Computed values

r²SCAN+D3(BJ) predicts that CS2 (P42/mnm) (at 0.5 gigapascals) (remark: doubtful) has a direction-averaged hole mass mh (harmonic mean) of 1.016 m₀. DFT-PBEsol predicts that LaAl4ScO9 (Cm) (remark: doubtful) has a direction-averaged hole mass mh (harmonic mean) of 3.547 m₀. rVV10 gives C6H8Cl6Cu2N4 (P-1) (remark: not the ground state; doubtful: the gap is so narrow that the bands may be inverted) a direction-averaged hole mass mh (harmonic mean) of 1.469 m₀. N12-SX predicts that InIrF6 (R-3) (remark: doubtful) has a direction-averaged hole mass mh (harmonic mean) of 7.054 m₀. DFT-PBEsol gives SnGeSi4N8 (Pm) (-0.5% [100] uniaxial strain) (remark: doubtful) a direction-averaged hole mass mh (harmonic mean) of 1.476 m₀. r²SCAN+D3(BJ) gives beta-GaS (+1.5% [11-20] uniaxial strain) a direction-averaged hole mass mh (harmonic mean) of 0.474 m₀, a total energy per atom referenced to zero strain of 1.618 meV atom⁻¹ and a stress along the uniaxial loading direction (positive for tension) of 1.700 GPa. DFT (r2SCAN) gives Li2O (Pnma) (-0.75% uniaxial strain along [001]) a direction-averaged hole mass mh (harmonic mean) of 1.567 m₀. TASK predicts that CaMgLa2O5 (Immm) has a direction-averaged hole mass mh (harmonic mean) of 1.350 m₀.